crystal, system, method, remark, result
gas-phase dissociative ionization e⁻ + AlMe2(OCH2CF3) → AlMe2⁺ + OCH2CF3 + 2 e⁻, -, r²SCAN-D4//ωB97X-D3(BJ), not checked against measurements, minimum energy thermochemically required for the reaction at 0 K 11.18 eV
"hydroxylated monoclinic ZrO2(-111), with 2.3 terminal OH, 2.3 bridging OH and 2.3 H2O per nm²", "reaction O-H* + GaMe3 → O-GaMe2* + CH4 (first ligand exchange), 1.33 nm² cell", ωB97M-V//r²SCAN+rVV10, r2SCAN+rVV10 missed its lab check on barriers; other bonds change too, Ea (relative to the adsorbed state) 0.88 eV; overall energy barrier including desorption (largest rise from any state to a later one) 0.88 eV
polar orthorhombic ZrO₂ (space group Pca2_1) with 3.12% of the cations replaced by Sc and 3.12% by Nb, "fully relaxed, one Zr₃₀ScNbO₆₄ SQS, lowest unconstrained polarization switching pathway found for 32 f.u.", r²SCAN+rVV10, not checked against measurements, energy barrier for polarization reversal 37.4 meV per formula unit
S at 6.9 atoms per nm² sandwiched by CsCl-type NiAl(110) on either side, "stack given from the bottom upwards, close-packed rows aligned", LAK + Landauer transport, the same calculation in r2SCAN missed its lab check on sharp joins of pure metals; an idealized interface, resistance-area product 1.27 fΩ m²; average probability of electron reflection 56.6 %; Landauer conductance per unit cross-sectional area 0.4445 ×10¹⁵ S/m²
threefold-coordinated N with a dangling bond (bonded to two Al and one Ga) near Si₃N₄/Al₀.₂₅Ga₀.₇₅N interfaces on polar Al₀.₂₅Ga₀.₇₅N faces, "0.8 Å into the Al0.25Ga0.75N from interface 2, the N face, (000-1), of Al0.25Ga0.75N against Si3N4, total charge 0, reaction: N-H + H′2 → N-H′ + HH′", r²SCAN + transition-state theory with a kT/h prefactor, "one path at one site in one model; an end point may not be fully relaxed; more than one step, with one saddle converged; not checked against measurements", log10 of the zero-point-energy-corrected forward reaction frequency in Hz (s⁻¹) at 125 °C 3.9; log10 of the zero-point-energy-corrected forward reaction frequency in Hz (s⁻¹) at 400 °C 7.8
formation of SiH₃SiH₂* and an adsorbed hydrogen atom from Si₂H₆* on silicon-terminated C49-type TiSi₂(021) (Miller indices for a < c < b), -, r²SCAN+rVV10//rev-vdW-DF2, not checked against measurements, energy of reaction with all species adsorbed separately -1.38 eV
wurtzite Al0.75Sc0.25N with B on 8.33% of the cation sites, "(0001) film at +1% biaxial strain, one quasi-random Al32Sc12B4N48 cell, single domain", DFT (PBEsol), the same calculation in r2SCAN+rVV10 missed its lab check, "effective thin-film piezoelectric coefficient d33,f (substrate-clamped, along the surface normal) 13.88 pm/V"
α-cristobalite SiO2(101) with 4.9 single silanols per nm², "etch step (*O)3Si(CF3) + HF(g) → (*O)2SiF(CF3) + *OH (HF breaking the Si-O back bond), 1.63 nm² cell", transition-state theory on RPBE//r²SCAN+rVV10, r2SCAN+rVV10 missed its lab check on barriers, "log10 of the rate of passage through the TS in s⁻¹ per free site from the gas-phase reactant at 1 Torr and 25 °C -18.8; log10 of the rate of passage through the TS in s⁻¹ per free site from the gas-phase reactant at 1 Torr and 250 °C -9.7; log10 of the rate of passage through the TS in s⁻¹ per free site from the gas-phase reactant at 1 Torr and 600 °C -4.9; log10 of the forward rate constant (s⁻¹) at 25 °C, starting from the adsorbed reactant -12.0; log10 of the forward rate constant (s⁻¹) at 250 °C, starting from the adsorbed reactant -1.6"
Y_Zr–V_O pair at the 180° (010) DW in polar o-phase ZrO₂ (Pca2_1), "tetragonal mode preserved across the wall, polar layers in registry, q = +1, defect pair at (0, 0, 0) and (0.25, -0.25, 0.25) in the nonpolar parent cell, 3-fold coordinated O site, one pair per 54 Å² of wall", r²SCAN on r²SCAN+rVV10 geometries, "not checked against measurements; the defect's form is only metastable; uncorrected for its images' field, which can attract the wall", absolute difference in defect energy between the two domains 0.025 eV
GaEt3 adsorbed on β-Si3N4(0001) with 6.0 OH and 6.0 NH per nm², "undissociated, 0.67 molecules/nm²", ωB97M-V//r²SCAN+rVV10, "not checked against measurements; the surface is metastable, as it has a lower form", ΔE_ads (negative means binding) -1.01 eV
t-Hf₀.₅Zr₀.₅O₂ (P42/nmc), "zero pressure, one Hf₁₆Zr₁₆O₆₄ SQS", DFT-LDA, not checked against measurements, one third of the trace of the optical dielectric tensor 5.41
Gd-doped polar orthorhombic Hf₀.₂₅Zr₀.₇₅O₂ (Pca2₁) with Gd on 12.5% of cation sites and charge-compensating vacancies on 3.12% of O sites, "zero pressure, one Zr₂₁Hf₇Gd₄O₆₂ SQS", r²SCAN+rVV10, the polar phase is strongly distorted; a more distorted form of the stress-free polar phase is lower, average AIM (Bader) charge of Gd 2.21 e; average AIM (Bader) charge of Zr 2.68 e; average AIM (Bader) charge of Hf 2.72 e; average AIM (Bader) charge of O -1.36 e